Calculated properties

Ca1 Ni2 Zn3 (space group P6/mmm, no. 191) / r²SCAN+rVV10 / rigidity modulus 42 GPa / E-modulus 110 GPa